First-principles data

NaCu3F6 [No. 65] was studied in r2SCAN+U, where its spectral reflectance R(λ) at 450 nm equals 5 %, its spectral reflectance R(λ) at 550 nm equals 7 %, its spectral reflectance R(λ) at 633 nm equals 6 % and its spectral reflectance R(λ) at 650 nm equals 5 %. Within r2SCAN, Sr3Al2Sn2 [No. 71] is found to have a spectral reflectance R(λ) at 450 nm of 48 %, a spectral reflectance R(λ) at 550 nm of 46 %, a spectral reflectance R(λ) at 633 nm of 44 % and a spectral reflectance R(λ) at 650 nm of 44 %. Within r2SCAN, SrAu2Sn [No. 194] is found to have a spectral reflectance R(λ) at 450 nm of 43 %, a spectral reflectance R(λ) at 550 nm of 57 %, a spectral reflectance R(λ) at 633 nm of 67 % and a spectral reflectance R(λ) at 650 nm of 68 %. Within r2SCAN, BaLaRh2N2 [P-4m2] is found to have a spectral reflectance R(λ) at 450 nm of 45 %, a spectral reflectance R(λ) at 550 nm of 47 %, a spectral reflectance R(λ) at 633 nm of 41 % and a spectral reflectance R(λ) at 650 nm of 44 %. Within r2SCAN, Y2Pd4InGa3 [P-4m2] is found to have a spectral reflectance R(λ) at 450 nm of 39 %, a spectral reflectance R(λ) at 550 nm of 54 %, a spectral reflectance R(λ) at 633 nm of 65 % and a spectral reflectance R(λ) at 650 nm of 67 %. Y2IrPd [P4/mmm] was studied in r2SCAN, where its spectral reflectance R(λ) at 450 nm equals 37 %, its spectral reflectance R(λ) at 550 nm equals 42 %, its spectral reflectance R(λ) at 633 nm equals 56 % and its spectral reflectance R(λ) at 650 nm equals 59 %. Within r2SCAN, Hf3ZrRh2 [P4mm] is found to have a spectral reflectance R(λ) at 450 nm of 51 %, a spectral reflectance R(λ) at 550 nm of 59 %, a spectral reflectance R(λ) at 633 nm of 54 % and a spectral reflectance R(λ) at 650 nm of 53 %. Within r2SCAN, Ca2Au3Ga [No. 69] is found to have a spectral reflectance R(λ) at 450 nm of 57 %, a spectral reflectance R(λ) at 550 nm of 55 %, a spectral reflectance R(λ) at 633 nm of 59 % and a spectral reflectance R(λ) at 650 nm of 63 %.